Relaxed structures from a DFT study of these cases:
- interstitial O in MoSi2 (I4/mmm)
- a neutral Mo vacancy in MoSi2 (I4/mmm)
- O trapped at a vacancy of Mo in MoSi2 (I4/mmm)
- a neutral Si vacancy in MoSi2 (I4/mmm)
- O trapped at a vacancy of Si in MoSi2 (I4/mmm)
- O migration by the interstitial mechanism in MoSi2 (I4/mmm)

They can include metastable forms, forms that only their symmetry keeps from distorting, and reference structures, such as a clean host or a free molecule. Many lattices were held, and may come from another functional. Learned potentials proposed many of the starting structures, and made any amorphous part.

A supercell (64 Mo, 1 O and 128 Si atoms), relaxed in r2SCAN:
193
Lattice="12.8122 0 -7.8202 0 -12.8122 -7.8202 -12.8122 0 -7.8202" pbc="T T T"
Si 3.208 -12.807 -20.834
Si -0.003 -9.614 -20.839
Mo 1.6 -11.209 -19.551
Mo -1.601 -11.211 -19.55
Si -6.407 -12.807 -18.258
Si 3.204 -12.807 -18.259
Si 6.396 -12.805 -18.265
Si -3.203 -9.608 -18.262
Si 0 -9.608 -18.262
Si 3.202 -9.609 -18.262
Si 0.04 -6.416 -18.281
Si -1.601 -4.918 -17.019
Si -8.006 -11.206 -16.929
Si -4.802 -11.208 -16.928
Si -1.602 -11.206 -16.928
Si 1.6 -11.208 -16.928
Si 4.804 -11.206 -16.929
Si 8.007 -11.213 -16.925
Si -4.805 -8.007 -16.925
Si -1.601 -7.999 -16.928
Si 1.602 -8.007 -16.925
Si 4.806 -8.013 -16.929
Si 1.627 -4.815 -16.937
O -1.601 -3.203 -16.509
Mo -3.196 -6.378 -15.65
Mo -0.007 -6.378 -15.65
Mo -0.007 -0.029 -15.65
Mo -9.607 -12.804 -15.639
Mo -6.408 -12.806 -15.643
Mo -3.202 -12.808 -15.637
Mo -0.001 -12.808 -15.637
Mo 3.205 -12.806 -15.643
Mo 6.404 -12.804 -15.639
Mo -6.404 -9.609 -15.641
Mo -3.201 -9.6 -15.64
Mo -0.002 -9.6 -15.64
Mo 3.202 -9.609 -15.641
Mo 6.408 -9.61 -15.641
Mo 9.611 -9.619 -15.64
Mo -6.408 -6.415 -15.639
Mo 3.206 -6.415 -15.639
Mo 6.404 -6.413 -15.643
Mo 0.202 -3.204 -15.54
Si -11.207 -11.211 -14.351
Si -8.008 -11.205 -14.354
Si -4.804 -11.207 -14.354
Si -1.602 -11.206 -14.353
Si 1.601 -11.207 -14.354
Si 4.805 -11.205 -14.354
Si 8.004 -11.211 -14.351
Si 11.211 -11.227 -14.352
Si -8.008 -8.014 -14.354
Si -4.808 -8.008 -14.351
Si -1.601 -7.992 -14.353
Si 1.605 -8.008 -14.351
Si 4.805 -8.014 -14.354
Si 8.008 -8.012 -14.354
Si 4.803 -4.811 -14.355
Si -4.837 -4.814 -14.321
Si -1.601 -4.777 -14.292
Si 1.635 -4.814 -14.321
Si -1.602 -1.63 -14.292
Si 1.635 -1.593 -14.321
Si -6.418 -12.801 -13.028
Si -3.204 -12.809 -13.024
Si 0.002 -12.809 -13.025
Si 3.216 -12.801 -13.028
Si 6.401 -12.807 -13.014
Si -9.609 -9.612 -13.02
Si -6.406 -9.607 -13.02
Si -3.2 -9.606 -13.019
Si -0.003 -9.606 -13.019
Si 3.203 -9.607 -13.02
Si 6.406 -9.612 -13.02
Si 9.612 -9.614 -13.019
Si -9.597 -6.418 -13.028
Si -6.411 -6.413 -13.014
Si -3.207 -6.4 -13.01
Si 0.004 -6.4 -13.01
Si 3.208 -6.413 -13.014
Si 6.394 -6.418 -13.028
Si 9.608 -6.41 -13.024
Si -6.42 -3.204 -13.005
Si -3.23 -3.204 -13.005
Si 0.027 -3.203 -13.005
Si 3.217 -3.204 -13.005
Si 6.388 -3.204 -13.032
Si -3.207 -0.007 -13.01
Si 0.004 -0.007 -13.01
Mo 7.982 -4.821 -11.757
Mo -8.008 -11.206 -11.73
Mo -4.807 -11.207 -11.735
Mo -1.601 -11.216 -11.73
Mo 1.604 -11.207 -11.735
Mo 4.805 -11.206 -11.73
Mo 8.009 -11.209 -11.73
Mo -11.208 -8.012 -11.735
Mo -8.007 -8.014 -11.73
Mo -4.803 -8.01 -11.73
Mo -1.601 -8.008 -11.73
Mo 1.6 -8.01 -11.73
Mo 4.804 -8.014 -11.73
Mo 8.005 -8.013 -11.735
Mo 11.211 -8.003 -11.73
Mo -8.007 -4.811 -11.732
Mo -4.819 -4.815 -11.714
Mo -1.601 -4.807 -11.708
Mo 1.616 -4.815 -11.714
Mo 4.804 -4.811 -11.732
Mo 11.211 -4.796 -11.709
Mo -4.819 -1.592 -11.714
Mo -1.601 -1.6 -11.708
Mo 1.616 -1.592 -11.714
Mo 4.804 -1.596 -11.732
Si -3.243 -12.803 -10.46
Si 0.041 -12.803 -10.461
Si 9.569 -6.416 -10.46
Si 9.456 -3.203 -10.533
Si 3.214 -12.805 -10.445
Si -6.405 -9.61 -10.442
Si -3.203 -9.611 -10.442
Si 0 -9.611 -10.442
Si 3.202 -9.61 -10.442
Si 6.407 -9.609 -10.442
Si -9.599 -6.415 -10.445
Si -6.407 -6.412 -10.438
Si -3.203 -6.403 -10.437
Si 0 -6.403 -10.437
Si 3.204 -6.412 -10.438
Si 6.396 -6.414 -10.445
Si -9.59 -3.204 -10.448
Si -6.407 -3.204 -10.437
Si -3.21 -3.204 -10.435
Si 0.007 -3.203 -10.435
Si 3.204 -3.204 -10.437
Si 6.387 -3.204 -10.448
Si -3.203 -0.004 -10.437
Si 0 -0.004 -10.437
Si 11.211 -1.488 -9.199
Si -1.602 -11.22 -9.108
Si 1.602 -11.213 -9.105
Si -4.802 -8.011 -9.108
Si -1.601 -8.013 -9.108
Si 1.6 -8.011 -9.108
Si 4.804 -8.013 -9.109
Si -8.004 -4.807 -9.109
Si -4.807 -4.807 -9.105
Si -1.602 -4.807 -9.104
Si 1.605 -4.807 -9.105
Si 4.801 -4.807 -9.109
Si 7.983 -4.815 -9.117
Si -11.185 -1.592 -9.117
Si -8.004 -1.6 -9.109
Si -4.807 -1.6 -9.105
Si -1.601 -1.6 -9.104
Si 1.605 -1.6 -9.105
Si 4.801 -1.6 -9.109
Si 7.983 -1.592 -9.117
Mo -0.002 -9.62 -7.82
Mo 3.202 -9.61 -7.821
Mo -3.202 -6.412 -7.817
Mo -0.001 -6.412 -7.817
Mo 3.205 -6.413 -7.823
Mo -9.58 -3.204 -7.832
Mo -6.404 -3.204 -7.822
Mo -3.203 -3.204 -7.814
Mo 0.001 -3.204 -7.814
Mo 3.201 -3.204 -7.822
Mo 6.377 -3.204 -7.832
Mo 9.616 -0.029 -7.83
Mo 9.408 -3.204 -7.72
Si -1.601 -8.013 -6.532
Si 1.601 -8.012 -6.534
Si -4.812 -4.81 -6.539
Si -1.601 -4.808 -6.535
Si 1.609 -4.81 -6.539
Si 4.806 -4.811 -6.535
Si -8.009 -1.596 -6.535
Si -4.812 -1.597 -6.539
Si -1.601 -1.599 -6.535
Si 1.609 -1.597 -6.539
Si 4.806 -1.596 -6.535
Si 7.975 -1.593 -6.501
Si 0.002 -6.41 -5.204
Si -3.206 -3.204 -5.216
Si 0.003 -3.203 -5.216
Si 3.222 -3.204 -5.211
Mo 1.628 -4.821 -3.937
Mo -4.831 -1.585 -3.937
Mo -1.601 -1.611 -3.888
Mo 1.628 -1.585 -3.937
Mo 4.805 -1.596 -3.912
Si 0.153 -3.203 -2.713

A supercell (64 Mo, 1 O and 128 Si atoms), relaxed in r2SCAN:
193
Lattice="12.8122 0 -7.8202 0 -12.8122 -7.8202 -12.8122 0 -7.8202" pbc="T T T"
Mo 0.021 -12.791 -23.422
Si -3.213 -12.802 -20.827
Si 0.018 -12.797 -20.817
Si 3.21 -12.81 -20.834
Si 0.003 -9.603 -20.836
Mo -1.601 -11.204 -19.55
Mo 1.61 -11.204 -19.548
Si -6.412 -12.811 -18.265
Si -3.21 -12.805 -18.263
Si 0.007 -12.805 -18.259
Si 3.211 -12.811 -18.26
Si -3.204 -9.602 -18.265
Si 0.002 -9.603 -18.264
Si 3.208 -9.606 -18.263
Si -0.001 -6.405 -18.262
Si -8.008 -11.209 -16.931
Si -4.81 -11.205 -16.939
Si -1.602 -11.205 -16.938
Si 1.608 -11.204 -16.935
Si 4.809 -11.21 -16.931
Si 8.006 -11.209 -16.935
Si -4.806 -8.007 -16.931
Si -1.6 -8.004 -16.928
Si 1.604 -8.006 -16.929
Si 4.807 -8.009 -16.931
Si -1.588 -4.782 -16.918
Si 1.619 -4.822 -16.903
Mo -3.223 -12.792 -15.676
Mo 0.015 -12.797 -15.669
Mo -6.412 -12.81 -15.646
Mo 3.21 -12.81 -15.644
Mo 9.603 -12.805 -15.64
Mo -6.408 -9.606 -15.644
Mo -3.204 -9.602 -15.646
Mo 0.002 -9.605 -15.644
Mo 3.208 -9.607 -15.645
Mo 6.408 -9.61 -15.644
Mo 9.61 -9.614 -15.64
Mo -3.203 -6.403 -15.639
Mo 0.005 -6.413 -15.634
Mo 3.21 -6.412 -15.638
Mo -3.224 -3.224 -15.601
Mo 3.211 -3.207 -15.634
Mo 0.055 -3.258 -15.53
Si -8.006 -11.212 -14.354
Si -4.81 -11.205 -14.364
Si -1.602 -11.202 -14.37
Si 1.605 -11.207 -14.363
Si 4.806 -11.212 -14.356
Si -8.008 -8.007 -14.352
Si -4.803 -8.008 -14.354
Si -1.601 -8.007 -14.353
Si 1.604 -8.01 -14.353
Si 4.809 -8.011 -14.356
Si 8.01 -8.009 -14.356
Si 4.808 -4.807 -14.352
Si -11.196 -11.199 -14.34
Si 7.994 -11.197 -14.347
Si 11.214 -11.195 -14.343
Si -4.816 -4.818 -14.34
Si -1.599 -4.828 -14.326
Si 1.62 -4.823 -14.321
Si 1.625 -1.603 -14.326
Si -1.566 -1.637 -14.184
Si -3.207 -12.808 -13.075
Si -0.016 -12.807 -13.065
Si 3.206 -12.807 -13.027
Si -9.604 -9.604 -13.017
Si -6.409 -9.605 -13.024
Si -3.202 -9.611 -13.025
Si 0.004 -9.607 -13.025
Si 3.213 -9.601 -13.026
Si 6.405 -9.607 -13.02
Si 9.609 -9.605 -13.018
Si -9.61 -6.405 -13.018
Si -6.41 -6.411 -13.017
Si -3.205 -6.413 -13.014
Si 0.005 -6.415 -13.009
Si 3.211 -6.414 -13.014
Si 6.398 -6.416 -13.026
Si 9.604 -6.408 -13.026
Si -6.412 -3.206 -13.016
Si -3.218 -3.221 -12.997
Si 0.026 -3.229 -12.978
Si 3.213 -3.208 -13.009
Si 6.404 -3.207 -13.025
Mo -8.003 -11.209 -11.732
Mo -4.805 -11.21 -11.742
Mo -1.59 -11.199 -11.729
Mo 1.618 -11.195 -11.746
Mo 4.806 -11.209 -11.733
Mo 8.005 -11.207 -11.733
Mo -11.209 -8.005 -11.73
Mo -8.007 -8.008 -11.732
Mo -4.805 -8.012 -11.732
Mo -1.601 -8.011 -11.728
Mo 1.607 -8.009 -11.73
Mo 4.807 -8.01 -11.731
Mo 8.007 -8.008 -11.733
Mo 11.211 -7.999 -11.732
Mo -8.01 -4.806 -11.73
Mo -4.811 -4.812 -11.728
Mo -1.602 -4.815 -11.716
Mo 1.614 -4.816 -11.716
Mo 4.807 -4.81 -11.73
Mo 7.993 -4.821 -11.746
Mo -4.811 -1.601 -11.73
Mo -1.602 -1.6 -11.707
Mo 1.613 -1.6 -11.716
Mo 4.809 -1.602 -11.728
Mo 7.997 -1.612 -11.729
Si -3.231 -12.784 -10.488
Si 0.097 -12.719 -10.47
Si 9.516 -3.299 -10.47
Si -6.404 -9.61 -10.447
Si -3.2 -9.611 -10.444
Si 0.002 -9.605 -10.444
Si 3.208 -9.607 -10.446
Si 6.405 -9.607 -10.444
Si -9.606 -6.409 -10.443
Si -6.409 -6.41 -10.443
Si -3.204 -6.413 -10.44
Si 0.002 -6.411 -10.437
Si 3.209 -6.411 -10.438
Si 6.405 -6.41 -10.445
Si 9.611 -6.403 -10.443
Si -9.61 -3.201 -10.442
Si -6.412 -3.204 -10.444
Si -3.21 -3.21 -10.439
Si 0.007 -3.209 -10.431
Si 3.209 -3.204 -10.437
Si 6.403 -3.205 -10.444
Si 6.408 -0.002 -10.444
Si -1.595 -11.224 -9.116
Si 1.622 -11.191 -9.1
Si -4.805 -8.011 -9.111
Si -1.6 -8.012 -9.108
Si 1.605 -8.007 -9.107
Si 4.805 -8.008 -9.108
Si -8.009 -4.806 -9.109
Si -4.81 -4.81 -9.114
Si -1.602 -4.808 -9.111
Si 1.608 -4.81 -9.106
Si 4.804 -4.808 -9.107
Si 7.989 -4.825 -9.1
Si -11.232 -1.615 -9.098
Si -8.011 -1.603 -9.108
Si -4.81 -1.601 -9.117
Si -1.604 -1.598 -9.113
Si 1.606 -1.601 -9.111
Si 4.809 -1.603 -9.108
Si 8.022 -1.608 -9.115
Si 11.186 -1.576 -8.655
Mo 0.004 -9.61 -7.819
Mo 3.207 -9.606 -7.82
Mo -6.408 -6.411 -7.825
Mo -3.205 -6.413 -7.824
Mo 0.002 -6.409 -7.821
Mo 3.206 -6.408 -7.819
Mo 6.404 -6.41 -7.819
Mo -6.41 -3.205 -7.824
Mo -3.218 -3.218 -7.848
Mo 0.007 -3.209 -7.832
Mo 3.207 -3.204 -7.821
Mo 6.407 -3.206 -7.819
Mo -9.611 0.001 -7.819
Mo 6.412 0 -7.82
Si -4.812 -1.6 -6.55
Si -1.604 -1.599 -6.605
Si -1.601 -8.006 -6.534
Si 1.602 -8.005 -6.532
Si -4.807 -4.807 -6.543
Si -1.604 -4.805 -6.543
Si 1.598 -4.801 -6.535
Si 4.803 -4.804 -6.531
Si -8.007 -1.602 -6.532
Si 1.603 -1.599 -6.543
Si 4.803 -1.601 -6.534
Si 7.993 -1.604 -6.522
Si 0.004 -6.401 -5.202
Si -3.208 -3.186 -5.244
Si -0.008 -3.194 -5.195
Si 3.199 -3.206 -5.202
Si -6.404 0 -5.205
Si 6.403 0.001 -5.198
Mo -1.651 -1.551 -4.151
Mo -1.611 -4.799 -3.922
Mo 1.605 -4.808 -3.916
Mo 1.598 -1.592 -3.922
Mo 4.797 -1.601 -3.911
Si 0.06 -3.261 -2.559
Si 3.2 -0.001 -2.623
O -1.16 -2.043 -2.29

A supercell (64 Mo, 1 O and 128 Si atoms), relaxed in r2SCAN:
193
Lattice="12.8122 0 -7.8202 0 -12.8122 -7.8202 -12.8122 0 -7.8202" pbc="T T T"
Si -3.216 -12.8 -20.825
Si 0.014 -12.8 -20.825
Si 0.002 -9.604 -20.84
Mo -1.601 -11.204 -19.555
Mo 1.608 -11.206 -19.552
Si -6.416 -12.811 -18.262
Si -3.211 -12.803 -18.263
Si 0.008 -12.803 -18.263
Si 3.214 -12.811 -18.262
Si -3.206 -9.604 -18.266
Si 0.003 -9.604 -18.266
Si 3.208 -9.607 -18.264
Si 0.002 -6.41 -18.265
Si -8.012 -11.211 -16.932
Si -4.812 -11.204 -16.939
Si -1.601 -11.204 -16.94
Si 1.61 -11.204 -16.939
Si 4.81 -11.211 -16.932
Si 8.002 -11.202 -16.933
Si -4.808 -8.007 -16.931
Si -1.601 -8.009 -16.929
Si 1.605 -8.007 -16.931
Si 4.806 -8.007 -16.93
Si -1.601 -4.822 -16.9
Si 1.612 -4.821 -16.913
Mo -3.224 -12.79 -15.678
Mo 0.021 -12.79 -15.678
Mo -12.803 -12.797 -15.63
Mo -6.413 -12.811 -15.644
Mo 3.21 -12.811 -15.644
Mo 9.601 -12.798 -15.631
Mo -6.411 -9.606 -15.645
Mo -3.207 -9.602 -15.648
Mo 0.004 -9.602 -15.648
Mo 3.209 -9.606 -15.645
Mo 6.406 -9.608 -15.643
Mo 9.607 -9.61 -15.641
Mo -3.207 -6.413 -15.634
Mo 0.004 -6.414 -15.634
Mo 3.207 -6.41 -15.639
Mo -3.236 -3.246 -15.559
Mo 0.035 -3.247 -15.556
Mo 3.202 -3.205 -15.638
Si -8.009 -11.214 -14.356
Si -4.811 -11.202 -14.365
Si -1.601 -11.195 -14.377
Si 1.608 -11.202 -14.365
Si 4.806 -11.214 -14.356
Si -8.011 -8.008 -14.354
Si -4.809 -8.01 -14.353
Si -1.601 -8.007 -14.352
Si 1.606 -8.01 -14.353
Si 4.808 -8.008 -14.354
Si 8.006 -8.007 -14.355
Si 4.807 -4.804 -14.351
Si -11.194 -11.196 -14.345
Si 7.991 -11.196 -14.345
Si 11.211 -11.192 -14.345
Si -4.818 -4.819 -14.33
Si -1.601 -4.829 -14.32
Si 1.616 -4.819 -14.329
Si 1.619 -1.603 -14.336
Si -1.6 -1.654 -14.183
Si -3.197 -12.794 -13.083
Si -0.006 -12.793 -13.083
Si -6.4 -12.811 -13.023
Si 3.197 -12.81 -13.023
Si -9.604 -9.606 -13.018
Si -6.413 -9.603 -13.025
Si -3.205 -9.602 -13.028
Si 0.002 -9.602 -13.028
Si 3.21 -9.603 -13.025
Si 6.401 -9.606 -13.018
Si 9.607 -9.604 -13.019
Si -9.61 -6.405 -13.019
Si -6.414 -6.41 -13.015
Si -3.207 -6.413 -13.01
Si 0.005 -6.413 -13.01
Si 3.211 -6.41 -13.015
Si 6.407 -6.406 -13.019
Si 9.602 -6.411 -13.028
Si -6.415 -3.206 -13.012
Si -3.225 -3.225 -12.985
Si 0.022 -3.225 -12.984
Si 3.213 -3.206 -13.012
Si 6.416 -3.205 -13.019
Si 3.21 0.001 -13.016
Mo -8.003 -11.21 -11.733
Mo -4.809 -11.203 -11.744
Mo -1.601 -11.174 -11.738
Mo 1.607 -11.203 -11.744
Mo 4.8 -11.21 -11.733
Mo 8.001 -11.206 -11.732
Mo -11.209 -8.009 -11.732
Mo -8.009 -8.008 -11.731
Mo -4.809 -8.009 -11.731
Mo -1.601 -8.003 -11.729
Mo 1.607 -8.009 -11.731
Mo 4.806 -8.008 -11.731
Mo 8.006 -8.009 -11.732
Mo 11.211 -8.003 -11.734
Mo -8.012 -4.805 -11.729
Mo -4.815 -4.813 -11.721
Mo -1.601 -4.814 -11.713
Mo 1.613 -4.813 -11.72
Mo 4.81 -4.805 -11.729
Mo 8.006 -4.815 -11.74
Mo -4.814 -1.6 -11.723
Mo -1.601 -1.597 -11.707
Mo 1.612 -1.6 -11.723
Mo 4.819 -1.601 -11.728
Si -3.237 -12.75 -10.491
Si 0.037 -12.747 -10.491
Si -6.407 -9.609 -10.447
Si -3.203 -9.601 -10.446
Si 0 -9.601 -10.446
Si 3.204 -9.609 -10.447
Si 6.401 -9.607 -10.444
Si -9.608 -6.409 -10.444
Si -6.412 -6.409 -10.44
Si -3.205 -6.41 -10.438
Si 0.002 -6.41 -10.438
Si 3.209 -6.409 -10.44
Si 6.406 -6.409 -10.444
Si 9.608 -6.41 -10.445
Si 9.602 -3.277 -10.411
Si -9.621 -3.203 -10.442
Si -6.415 -3.203 -10.44
Si -3.21 -3.208 -10.434
Si 0.007 -3.208 -10.434
Si 3.212 -3.203 -10.439
Si 6.418 -3.204 -10.442
Si 6.42 -0.004 -10.442
O 11.226 -2.228 -10.122
Si -1.601 -11.205 -9.119
Si 1.608 -11.202 -9.112
Si -4.808 -8.007 -9.11
Si -1.601 -8.008 -9.11
Si 1.605 -8.007 -9.11
Si 4.804 -8.007 -9.11
Si -8.011 -4.804 -9.107
Si -4.811 -4.808 -9.11
Si -1.601 -4.806 -9.112
Si 1.609 -4.808 -9.109
Si 4.808 -4.804 -9.107
Si 7.997 -4.822 -9.094
Si -11.252 -1.624 -9.111
Si -8.017 -1.604 -9.108
Si -4.811 -1.6 -9.115
Si -1.601 -1.594 -9.114
Si 1.609 -1.6 -9.115
Si 4.814 -1.604 -9.108
Si 8.049 -1.623 -9.112
Si 11.211 -1.539 -8.655
Mo 0.003 -9.61 -7.82
Mo 3.204 -9.608 -7.822
Mo -6.408 -6.408 -7.821
Mo -3.205 -6.41 -7.824
Mo 0.003 -6.41 -7.824
Mo 3.206 -6.408 -7.821
Mo 6.403 -6.409 -7.819
Mo -6.408 -3.202 -7.82
Mo -3.21 -3.21 -7.838
Mo 0.007 -3.21 -7.837
Mo 3.206 -3.202 -7.82
Mo 6.408 -3.205 -7.817
Mo -9.618 0 -7.82
Mo 6.415 0 -7.82
Si -1.601 -1.593 -6.609
Si -1.601 -8.004 -6.535
Si 1.603 -8.007 -6.534
Si -4.801 -4.802 -6.538
Si -1.601 -4.806 -6.546
Si 1.599 -4.802 -6.538
Si 4.802 -4.804 -6.531
Si -8.007 -1.601 -6.533
Si -4.804 -1.597 -6.544
Si 1.601 -1.597 -6.544
Si 4.804 -1.601 -6.533
Si 7.991 -1.604 -6.516
Si 0.008 -6.411 -5.207
Si -3.202 -3.192 -5.212
Si -0.001 -3.192 -5.211
Si 3.193 -3.204 -5.199
Si 6.4 0.001 -5.196
Mo -1.602 -1.498 -4.162
Mo -1.602 -4.813 -3.935
Mo 1.603 -4.814 -3.919
Mo -4.782 -1.613 -3.903
Mo 1.579 -1.612 -3.903
Mo 4.791 -1.601 -3.908
Si 0.004 -3.273 -2.588
Si 3.19 -0.004 -2.621

A supercell (63 Mo, 1 O and 128 Si atoms), relaxed in r2SCAN:
192
Lattice="12.8122 0 -7.8202 0 -12.8122 -7.8202 -12.8122 0 -7.8202" pbc="T T T"
Si -0.024 -9.643 -20.86
Mo 1.601 -11.214 -19.557
Mo -1.601 -8.012 -19.55
Mo -4.804 -11.212 -19.549
Mo -1.61 -11.206 -19.523
Mo 1.601 -8.013 -19.55
Si -3.21 -9.604 -18.26
Si -0.002 -9.603 -18.259
Si 3.21 -9.6 -18.259
Si -0.002 -6.404 -18.264
Si -8.01 -11.201 -16.936
Si -4.81 -11.209 -16.926
Si -1.613 -11.201 -16.914
Si 1.607 -11.203 -16.918
Si 4.806 -11.211 -16.927
Si 8.001 -11.2 -16.938
Si -4.805 -8.004 -16.928
Si -1.603 -8.003 -16.926
Si 1.601 -8.003 -16.927
Si 4.808 -8.006 -16.927
Si -1.611 -4.798 -16.933
Si 1.61 -4.803 -16.935
Mo -6.402 -9.607 -15.642
Mo -3.203 -9.609 -15.638
Mo 0 -9.607 -15.634
Mo 3.2 -9.611 -15.64
Mo 6.4 -9.61 -15.64
Mo -3.201 -6.409 -15.64
Mo 0.001 -6.391 -15.64
Mo 3.204 -6.41 -15.641
Mo 0.007 -3.204 -15.643
Si 11.276 -11.31 -14.412
Si -4.809 -11.208 -14.352
Si 4.806 -11.21 -14.352
Si 8.011 -11.206 -14.352
Si -11.119 -11.126 -14.378
Si -8.004 -8.003 -14.357
Si -4.804 -8.003 -14.352
Si -1.603 -8.003 -14.352
Si 1.602 -8.004 -14.351
Si 4.806 -8.008 -14.352
Si 8.009 -8.011 -14.355
Si -4.803 -4.801 -14.355
Si -1.61 -4.79 -14.353
Si 4.808 -4.81 -14.357
Si 1.694 -1.687 -14.378
Si -1.534 -1.501 -14.412
O -0.357 -0.001 -14.414
Si -8.002 -11.199 -14.35
Si -1.606 -11.208 -14.344
Si 1.602 -11.208 -14.344
Si 1.607 -4.806 -14.347
Si -9.597 -9.594 -13.015
Si -6.403 -9.605 -13.019
Si -3.205 -9.607 -13.015
Si -0.001 -9.604 -13.015
Si 3.203 -9.609 -13.014
Si 6.406 -9.611 -13.019
Si 9.618 -9.626 -13.027
Si -9.607 -6.403 -13.018
Si -6.404 -6.403 -13.018
Si -3.201 -6.403 -13.019
Si -0.003 -6.399 -13.018
Si 3.205 -6.41 -13.018
Si 6.408 -6.41 -13.018
Si 9.611 -6.41 -13.019
Si -6.406 -3.202 -13.019
Si -3.194 -3.187 -13.027
Si -0.023 -3.169 -13.04
Si 3.215 -3.219 -13.015
Si 6.41 -3.208 -13.019
Si -3.185 -0.001 -13.038
Si 3.191 0 -13.031
Si 0.016 0 -12.763
Mo -8.011 -11.209 -11.73
Mo -4.811 -11.208 -11.738
Mo -1.6 -11.216 -11.72
Mo 1.597 -11.215 -11.722
Mo 4.804 -11.211 -11.732
Mo -8.006 -8.005 -11.731
Mo -4.804 -8.007 -11.73
Mo -1.602 -8.006 -11.733
Mo 1.601 -8.005 -11.733
Mo 4.804 -8.009 -11.729
Mo 8.01 -8.01 -11.733
Mo -8.008 -4.804 -11.729
Mo -4.803 -4.802 -11.733
Mo -1.601 -4.8 -11.73
Mo 1.602 -4.8 -11.729
Mo 4.806 -4.807 -11.731
Mo 8.009 -4.806 -11.73
Mo -4.803 -1.6 -11.729
Mo -1.61 -1.607 -11.703
Mo 1.601 -1.599 -11.736
Mo 4.801 -1.604 -11.73
Si -6.408 -9.607 -10.443
Si -3.193 -9.622 -10.437
Si 0.003 -9.607 -10.435
Si 3.186 -9.626 -10.435
Si 6.408 -9.609 -10.444
Si -9.611 -6.408 -10.444
Si -6.401 -6.407 -10.444
Si -3.203 -6.405 -10.444
Si -0.002 -6.409 -10.443
Si 3.202 -6.405 -10.444
Si 6.412 -6.406 -10.444
Si 9.609 -6.408 -10.444
Si -9.626 -3.187 -10.435
Si -6.404 -3.204 -10.444
Si -3.21 -3.208 -10.439
Si -0.002 -3.21 -10.439
Si 3.21 -3.212 -10.439
Si 6.405 -3.206 -10.443
Si 9.619 -3.191 -10.437
Si -6.408 0 -10.444
Si -3.213 0 -10.435
Si -0.016 0 -10.35
Si 3.21 0 -10.44
Si 6.408 0 -10.444
Si -1.574 -11.251 -9.083
Si 1.528 -11.283 -9.054
Si -4.797 -8.016 -9.105
Si -1.611 -8.014 -9.112
Si 1.61 -8.009 -9.115
Si 4.814 -7.998 -9.114
Si -7.998 -4.815 -9.114
Si -4.805 -4.809 -9.108
Si -1.603 -4.809 -9.106
Si 1.601 -4.809 -9.106
Si 4.808 -4.807 -9.107
Si 8.015 -4.797 -9.105
Si -8.01 -1.612 -9.115
Si -4.81 -1.604 -9.106
Si -1.614 -1.611 -9.094
Si 1.607 -1.61 -9.098
Si 4.806 -1.602 -9.107
Si 8.001 -1.613 -9.117
Si 11.238 -1.562 -9.083
Si -11.285 -1.529 -9.054
Mo -3.214 -9.602 -7.829
Mo 0.006 -9.609 -7.823
Mo 3.223 -9.591 -7.825
Mo -6.404 -6.409 -7.821
Mo -3.201 -6.403 -7.82
Mo 0.001 -6.422 -7.82
Mo 3.204 -6.402 -7.821
Mo 6.408 -6.404 -7.82
Mo -9.589 -3.222 -7.825
Mo -6.402 -3.206 -7.822
Mo -3.203 -3.204 -7.818
Mo 0 -3.205 -7.814
Mo 3.2 -3.202 -7.82
Mo 6.4 -3.202 -7.82
Mo 9.598 -3.211 -7.829
Mo -9.614 0 -7.817
Mo -6.424 0 -7.819
Mo -3.21 0 -7.811
Mo -0.001 0 -7.801
Mo 3.198 0 -7.818
Mo 6.405 0 -7.823
Mo 9.559 0 -7.842
Si -1.611 -8.022 -6.532
Si 1.607 -8.007 -6.527
Si -4.804 -4.809 -6.532
Si -1.603 -4.81 -6.531
Si 1.602 -4.809 -6.531
Si 4.806 -4.804 -6.532
Si -8.002 -1.613 -6.529
Si -4.809 -1.605 -6.531
Si -1.607 -1.605 -6.524
Si 1.602 -1.605 -6.523
Si 4.806 -1.603 -6.532
Si 8.01 -1.607 -6.532
Si -0.003 -6.414 -5.198
Si -3.205 -3.206 -5.195
Si -0.001 -3.209 -5.195
Si 3.203 -3.203 -5.194
Si -6.411 0 -5.197
Si -3.211 0 -5.195
Si -0.001 0 -5.184
Si 3.207 0 -5.196
Si 6.409 0 -5.199
Mo -1.602 -4.806 -3.913
Mo 1.602 -4.807 -3.913
Mo -4.811 -1.604 -3.918
Mo -1.6 -1.597 -3.9
Mo 1.597 -1.598 -3.902
Mo 4.804 -1.602 -3.912
Si 0.003 -3.206 -2.615
Si -3.218 0 -2.619
Si -0.002 0 -2.623
Si 3.203 0 -2.615
